Formula  Symmetry  Case  Functional  Remark  Result
dried amorphous SiO2 surface with strained, exposed Si and a free OH density of 1.4 nm⁻²  -  O atom (bonded to H and C; accepting an H bond from O, donating an H bond to O) of intact adsorbed tBuCOOH, surface coverage 0.69 nm⁻²  r2SCAN+rVV10  one small patch, and a learned potential made the glass; the surface is metastable, as it has a lower form; at best metastable, as a reacted form is lower  d_O-H 1.07 Å; d_O-C 1.28 Å; H···acceptor distance of the hydrogen bond accepted from O 2.17 Å; hydrogen-bond distance from the donated H to the O acceptor 1.39 Å; height h above the top non-H atom of the adsorbate-free slab -0.4 Å
gaseous GeMeI3⁻  -  doublet, anion of: triiodo(methyl)germane  ωB97X-D3(BJ)  -  min. Hirshfeld spin on one I atom 0.21; highest Hirshfeld atomic spin density on any I atom 0.22
CO2 on the (111) surface of rhodium precovered with 11.9 fluorine atoms per nm²  -  surface cell area 1.01 nm²  rev-vdW-DF2  this method missed its lab check on clean surfaces; it binds differently on the clean surface  adsorption energy penalty vs. the clean surface (positive = weaker binding) -0.20 eV
interstitial H near the interface of amorphous HfO2 on amorphous Al2O3  -  0.8 Å into the amorphous Al2O3 from interface 2, bonded to 1 O at charge +1, bonded to 2 Hf at charge -1, Fermi level at the VBM of amorphous HfO2, against H2 molecules  r²SCAN  one site in one model; not converged with the cell's size; not checked against measurements  formation energy, charge state -1 3.01 eV
Ge vacancy near the interface of SiO2 on relaxed Si0.75Ge0.25(001)  -  at a depth of 7.9 Å in the Si0.75Ge0.25 from interface 1, with 1 Ge + 3 Si as nearest neighbors  TASK  one site in one model; one charge is only metastable; not converged with the cell's size; the same calculation in HSE06 missed its lab check  ε(-2/-3) − E_VBM, Si0.75Ge0.25 1.46 eV
electron-induced dipolar dissociation of gaseous HfCl2(NH2) into HfCl2⁺ and NH2⁻  -  -  CCSD(T)//ωB97X-D3(BJ)  not checked against measurements  thermochemical onset at 0 K 11.37 eV
ε-Cu3Sn  Pmmn  cell chosen so that a < b  r²SCAN  not checked against measurements  ħ²ω_p² (Drude, E ∥ a) 59.5 eV²; bb component of the squared intraband plasma frequency, (ħω_p,bb)² 56.5 eV²; squared Drude plasma frequency (ħω_p)² along c 53.4 eV²
a 5-layer stack of WSe2 in AbA CaC AbA BaB AcA stacking  -  sites lettered from the bottom, anions in capitals  rev-vdW-DF2 with spin-orbit coupling  not checked against measurements  vacuum-aligned CBM at fractional position 0.56 along Γ→K (top-side vacuum reference) -4.178 eV; fraction of the CBM state localized on layer 1 from the bottom 16 %; fraction of the CBM state localized on layer 2 from the bottom 45 %; fraction of the CBM state localized on layer 3 from the bottom 31 %; fraction of the CBM state localized on layer 4 from the bottom 8 %; fraction of the CBM state localized on layer 5 from the bottom 1 %